Computed values

Calculations on the •Ga≡N3 defect near the interface of SiO2 on polar-face GaN (0.7 Å into the GaN from interface 1, the Ga face, (0001), of GaN against SiO2, total charge 0, reaction: among the atoms of Ga-H + H2O, a step that breaks Ga-H and O-H and forms Ga-O, Ga-H and H-H) with r²SCAN (remark: one path at one site in one model; a more direct path may be much lower; only H's modes are counted, with one too many at the saddle; not checked against measurements) yield a zero-point correction to the forward barrier (with hydrogen) of -0.081 eV, a zero-point correction to the forward barrier (with deuterium) of -0.057 eV, a zero-point correction to the reverse barrier (with hydrogen) of 0.005 eV, a zero-point correction to the reverse barrier (with deuterium) of 0.003 eV, a zero-point correction to the reaction energy (with hydrogen) of -0.085 eV and a zero-point correction to the reaction energy (with deuterium) of -0.060 eV.
With r²SCAN, we obtain for a Ge dangling bond (backed by two Ge and one O) near the interface of GeO2 on Ge(001) (0.9 Å into the Ge from interface 1, total charge -1, reaction: Ge-H → bare Ge + H in a nearby bond) (remark: one path at one site in one model; more than one step, with one saddle converged; a carrier stays in the bands, so the reacting atoms have another charge; only H's modes are counted; not checked against measurements) a zero-point correction to the forward barrier (with hydrogen) of -0.070 eV, a zero-point correction to the forward barrier (with deuterium) of -0.050 eV, a zero-point correction to the reverse barrier (with hydrogen) of -0.039 eV, a zero-point correction to the reverse barrier (with deuterium) of -0.028 eV, a zero-point correction to the reaction energy (with hydrogen) of -0.031 eV and a zero-point correction to the reaction energy (with deuterium) of -0.022 eV.
With r²SCAN, we obtain for oxygen vacancy near the a-HfO2/a-SiO2 interface (model 2) (5.3 Å into the amorphous SiO2 from interface 1, total charge 0, reaction: Si-Si + a free H atom → Si• + H-Si, or a bridge of H) (remark: one path at one site in one model; only H's modes are counted; not checked against measurements) a zero-point correction to the forward barrier (with hydrogen) of -0.002 eV, a zero-point correction to the forward barrier (with deuterium) of -0.001 eV, a zero-point correction to the reverse barrier (with hydrogen) of -0.200 eV, a zero-point correction to the reverse barrier (with deuterium) of -0.141 eV, a zero-point correction to the reaction energy (with hydrogen) of 0.198 eV and a zero-point correction to the reaction energy (with deuterium) of 0.140 eV.
Calculations on a germanium dangling bond with two Si back-bonds and one Ge back-bond near the SiO2/Si0.5Ge0.5(001) interface, Si0.5Ge0.5 relaxed (0.5 Å into the Si0.5Ge0.5 from interface 2, total charge +1, reaction: Ge-H + H in a bond of the channel → bare Ge + H2) with r²SCAN (remark: one path at one site in one model; the reactants have a lower arrangement; only H's modes are counted; the same calculation in HSE06 missed its lab check) yield a zero-point correction to the forward barrier (with hydrogen) of -0.058 eV, a zero-point correction to the forward barrier (with deuterium) of -0.041 eV, a zero-point correction to the reverse barrier (with hydrogen) of -0.004 eV, a zero-point correction to the reverse barrier (with deuterium) of -0.003 eV, a zero-point correction to the reaction energy (with hydrogen) of -0.054 eV and a zero-point correction to the reaction energy (with deuterium) of -0.038 eV.
With r²SCAN, we obtain for vacant O site near the boundary between non-crystalline La2O3 and non-crystalline SiO2 (1.2 Å into the amorphous SiO2 from interface 1, total charge 0, reaction: Si-Si + a free H atom → Si• + H-Si, or a bridge of H) (remark: one path at one site in one model; may include a change elsewhere in the stack; the start is hardly a minimum; only H's modes are counted; not checked against measurements) a zero-point correction to the forward barrier (with hydrogen) of 0.014 eV, a zero-point correction to the forward barrier (with deuterium) of 0.010 eV, a zero-point correction to the reverse barrier (with hydrogen) of -0.199 eV, a zero-point correction to the reverse barrier (with deuterium) of -0.141 eV, a zero-point correction to the reaction energy (with hydrogen) of 0.214 eV and a zero-point correction to the reaction energy (with deuterium) of 0.151 eV.
Calculations on an As DB (AsGaIn back-bonded) near Al2O3/In0.5Ga0.5As(001) with As termination (1.3 Å into the In0.5Ga0.5As from interface 1, the upper As-terminated (001) face of In0.5Ga0.5As against Al2O3, total charge 0, reaction: among the atoms of As• + HCl, a step that breaks Al-O and Cl-H and forms As-H, Al-Cl, O-Al, O-Al, Al-O and Al-Cl) with r²SCAN (remark: one path at one site in one model; a more direct path may be much lower; may include a change elsewhere in the stack; the start is hardly a minimum; only H's modes are counted; not checked against measurements) yield a zero-point correction to the forward barrier (with hydrogen) of -0.079 eV, a zero-point correction to the forward barrier (with deuterium) of -0.056 eV, a zero-point correction to the reverse barrier (with hydrogen) of -0.108 eV, a zero-point correction to the reverse barrier (with deuterium) of -0.077 eV, a zero-point correction to the reaction energy (with hydrogen) of 0.029 eV and a zero-point correction to the reaction energy (with deuterium) of 0.020 eV.
With r²SCAN, we obtain for a regular Si-O bond near the interface of SiO2 on relaxed Si0.25Ge0.75(001) (0.4 Å into the Si0.25Ge0.75 from interface 1, total charge 0, reaction: Si-O + H2 → Si-H + H-O) (remark: one path at one site in one model; the products have a lower arrangement; only H's modes are counted; not checked against measurements) a zero-point correction to the forward barrier (with hydrogen) of -0.001 eV, a zero-point correction to the forward barrier (with deuterium) of -0.001 eV, a zero-point correction to the reverse barrier (with hydrogen) of -0.141 eV, a zero-point correction to the reverse barrier (with deuterium) of -0.100 eV, a zero-point correction to the reaction energy (with hydrogen) of 0.140 eV and a zero-point correction to the reaction energy (with deuterium) of 0.099 eV.
Calculations on a Si₂O≡Si• centre near the interface of SiO2 on Si0.75Ge0.25(001) pseudomorphically strained to Si (0.7 Å into the Si0.75Ge0.25 from interface 2, total charge 0, reaction: Si• + H2O → Si-OH + H) with r²SCAN (remark: one path at one site in one model; the bonds that change differ from those named; the released atom ends up bonded, not free; only one step of a longer route, starting from an intermediate; only H's modes are counted; not checked against measurements) yield a zero-point correction to the forward barrier (with hydrogen) of -0.167 eV, a zero-point correction to the forward barrier (with deuterium) of -0.118 eV, a zero-point correction to the reverse barrier (with hydrogen) of -0.100 eV, a zero-point correction to the reverse barrier (with deuterium) of -0.070 eV, a zero-point correction to the reaction energy (with hydrogen) of -0.068 eV and a zero-point correction to the reaction energy (with deuterium) of -0.048 eV.
With rev-vdW-DF2, we obtain for HCHO* → CH2* + O* on EtCp-precovered Ru(0001) (1.9 EtCp/nm²) (1.59 nm² cell) a zero-point correction to the forward barrier of -0.03 eV.
Calculations on regular Al–O bond, near-interface, Al2O3 on Ge(001) (0.9 Å into the amorphous Al2O3 from interface 1, the upper (001) face of Ge against Al2O3, total charge 0, reaction: Al-O + HF → Al-F + H-O) with r²SCAN (remark: one path at one site in one model; a route with other bond changes is lower; the end is hardly a minimum; only H's modes are counted, with one too many at the saddle; not checked against measurements) yield a zero-point correction to the forward barrier (with hydrogen) of -0.059 eV, a zero-point correction to the forward barrier (with deuterium) of -0.042 eV, a zero-point correction to the reverse barrier (with hydrogen) of -0.045 eV, a zero-point correction to the reverse barrier (with deuterium) of -0.032 eV, a zero-point correction to the reaction energy (with hydrogen) of -0.014 eV and a zero-point correction to the reaction energy (with deuterium) of -0.010 eV.
Calculations on the •Ga≡N3 defect near the interface of SiO2 on polar-face Al0.25Ga0.75N (0.6 Å into the Al0.25Ga0.75N from interface 1, the metal face, (0001), of Al0.25Ga0.75N against SiO2, total charge 0, reaction: Ga-F + H2O → Ga-OH + HF) with r²SCAN (remark: one path at one site in one model; only H's modes are counted, with one too many at the saddle; not checked against measurements) yield a zero-point correction to the forward barrier (with hydrogen) of -0.038 eV, a zero-point correction to the forward barrier (with deuterium) of -0.027 eV, a zero-point correction to the reverse barrier (with hydrogen) of -0.013 eV, a zero-point correction to the reverse barrier (with deuterium) of -0.009 eV, a zero-point correction to the reaction energy (with hydrogen) of -0.024 eV and a zero-point correction to the reaction energy (with deuterium) of -0.017 eV.
With r²SCAN, we obtain for a silicon dangling bond with two O back-bonds and one Si back-bond near the SiO2/Si(111) interface (1.4 Å into the amorphous SiO2 from interface 1, total charge 0, reaction: Si• + HCl → Si-Cl + H) (remark: one path at one site in one model; the released atom ends up bonded, not free; the start was held apart, and is no minimum; more than one step, with one saddle converged; the path dips below its start; only H's modes are counted; not checked against measurements) a zero-point correction to the forward barrier (with hydrogen) of -0.153 eV, a zero-point correction to the forward barrier (with deuterium) of -0.109 eV, a zero-point correction to the reverse barrier (with hydrogen) of -0.145 eV, a zero-point correction to the reverse barrier (with deuterium) of -0.102 eV, a zero-point correction to the reaction energy (with hydrogen) of -0.009 eV and a zero-point correction to the reaction energy (with deuterium) of -0.006 eV.